DFT results

TiMo2NbTe4Se4 [#6] was studied in r²SCAN+rVV10, where its average nearest-neighbor distance around Se (CN = 3) equals 2.549 angstrom and its average nearest-neighbor distance around Te (CN = 3) equals 2.771 angstrom.
Ti2MnSe4S2 [C2/m] was studied in r²SCAN+rVV10, where its average nearest-neighbor distance around Se (CN = 3) equals 2.533 angstrom and its average nearest-neighbor distance around S (CN = 3) equals 2.385 angstrom.